Task: estimate the GGA-PBEsol result for a (001) slab of molybdomenite (PbSeO3) (thickness t = 12.8 Å) (remark: doubtful: it includes the strain energy of another functional's geometry).
Answer: E_surf 0.21 J/m^2

Task: estimate the rSCAN result for hexagonal Al2CO(11-20) in P-6m2, hexagonal (thickness t = 8.6 Å) (remark: doubtful: it includes the strain energy of another functional's geometry).
Answer: E_surf 1.38 J/m^2

Task: estimate the GGA-PBE result for hexagonal BaS(11-20) in P6_3/mmc, hexagonal (thickness t = 10.9 Å) (remark: doubtful: it includes the strain energy of another functional's geometry).
Answer: E_surf 0.60 J/m^2

Task: estimate the vdW-DF-cx result for monoclinic CoNiAl2(001) in P2_1, monoclinic (thickness t = 18.3 Å) (remark: doubtful: it includes the strain energy of another functional's geometry).
Answer: E_surf 2.83 J/m^2

Task: estimate the GGA-PBEsol result for trigonal HfWN2(10-10) in P-3m1, trigonal (thickness t = 7.6 Å).
Answer: E_surf 1.28 J/m^2

Task: estimate the PET-MAD-S 1.6 (machine-learned potential) result for trigonal TiNbAlC(11-20) in P-3m1, trigonal (thickness t = 7.7 Å).
Answer: E_surf 2.64 J/m^2

Task: estimate the GGA-PBEsol result for the (11-20) surface of NiCuAl in P3m1 (4.0 Å film).
Answer: E_surf 1.93 J/m^2

Q: What does AM05 give for tetragonal HfTi2N3(110) in I4/mmm, tetragonal (thickness t = 4.3 Å) (remark: doubtful: it includes the strain energy of another functional's geometry)?
A: The E_surf is 1.59 J/m^2.

Q: What does PET-MAD-S 1.6 (machine-learned potential) give for the (11-20) surface of CdHgS2 in R3m (4.1 Å film)?
A: The E_surf is 0.29 J/m^2.

Q: What does SevenNet-0 (machine-learned potential) give for hexagonal NiCu(11-20) in P-6m2, hexagonal (thickness t = 3.7 Å)?
A: The E_surf is 1.91 J/m^2.

Task: estimate the GGA-PBE result for CsCl-type MgPd(110) (thickness t = 11.3 Å).
Answer: E_surf 1.08 J/m^2

Task: estimate the PBEsol+U result for Ruddlesden–Popper LiLaTiO4(100) (thickness t = 3.8 Å) (remark: doubtful: it includes the strain energy of another functional's geometry).
Answer: E_surf 0.93 J/m^2

Q: What does rigid-ion Morse (force field) give for monoclinic ordered Zr0.5Ti0.5O2(100) in C2/m, monoclinic (thickness t = 6.1 Å)?
A: The E_surf is 1.07 J/m^2.

Task: estimate the EAM (force field) result for L11 PtPd(11-20) (thickness t = 5.5 Å).
Answer: E_surf 2.19 J/m^2

Q: What does GGA-PBE give for trigonal WSiC2(11-20) in P3m1, trigonal (thickness t = 7.7 Å) (remark: doubtful: it includes the strain energy of another functional's geometry)?
A: The E_surf is 2.03 J/m^2.

Task: estimate the MACE-MPA-0 (machine-learned potential) result for rhombohedral TiNbCN(11-20) in R3m, rhombohedral (thickness t = 4.6 Å).
Answer: E_surf 2.82 J/m^2

Q: What does r²SCAN give for monoclinic NiWO4(001) in P2/c, monoclinic (thickness t = 9.8 Å) (remark: not the ground state; doubtful: it includes the strain energy of another functional's geometry)?
A: The E_surf is 1.37 J/m^2.

Task: estimate the GGA-PBE result for FeB-type TiB(001) (thickness t = 6.7 Å) (remark: doubtful: it includes the strain energy of another functional's geometry).
Answer: E_surf 3.14 J/m^2

Task: estimate the GGA-PBE result for orthorhombic InAl2Sb3(010) in Imm2, orthorhombic (thickness t = 13.5 Å).
Answer: E_surf 0.53 J/m^2

Task: estimate the r²SCAN result for the (110) surface of rock-salt BaTe in Fm-3m (22.6 Å film) (remark: doubtful: it includes the strain energy of another functional's geometry).
Answer: E_surf 0.57 J/m^2

Task: estimate the GGA-PBEsol result for tetragonal Ta2NbC3(001) in I4/mmm, tetragonal (thickness t = 13.4 Å).
Answer: E_surf 1.69 J/m^2

Task: estimate the PET-OMat-S (machine-learned potential) result for orthorhombic RhGe(001) (thickness t = 12.9 Å).
Answer: E_surf 1.38 J/m^2

Task: estimate the PET-OMat-S (machine-learned potential) result for tetragonal ZrVC2(110) in P4/mmm, tetragonal (thickness t = 8.9 Å).
Answer: E_surf 1.03 J/m^2

Task: estimate the GGA-PBEsol result for L12 Ni3Fe(111) in Pm-3m, cubic (thickness t = 6.0 Å).
Answer: E_surf 2.40 J/m^2

Q: What does PET-OMat-S (machine-learned potential) give for tetragonal FeCoPd(100) in I4mm, tetragonal (thickness t = 5.8 Å)?
A: The E_surf is 1.77 J/m^2.

Task: estimate the GGA-PBE result for hexagonal YPdAl(10-10) in P-62m, hexagonal (thickness t = 12.4 Å).
Answer: E_surf 1.37 J/m^2

Task: estimate the DFT-LDA result for orthorhombic InS(001) (thickness t = 5.9 Å) (remark: doubtful: it includes the strain energy of another functional's geometry).
Answer: E_surf 0.82 J/m^2

Q: What does revPBE give for hexagonal close-packed Li(0001) (thickness t = 15.0 Å) (remark: doubtful: it includes the strain energy of another functional's geometry)?
A: The E_surf is 0.49 J/m^2.

Q: What does DFT-LDA give for CsCl-type CsI(110) (thickness t = 9.6 Å) (remark: doubtful: it includes the strain energy of another functional's geometry)?
A: The E_surf is 0.20 J/m^2.

Q: What does GGA-PBEsol give for B1 CaSe(110) (thickness t = 10.4 Å)?
A: The E_surf is 0.89 J/m^2.

Q: What does GGA-PBEsol give for fcc Al(110) (thickness t = 9.9 Å)?
A: The E_surf is 1.18 J/m^2.
When Al (fcc, Fm-3m) is measured, the mean surface energy is 1.14 J/m².

Task: estimate the r²SCAN result for rhombohedral KO3Br(11-20) in R3m, rhombohedral (thickness t = 5.9 Å).
Answer: E_surf 0.19 J/m^2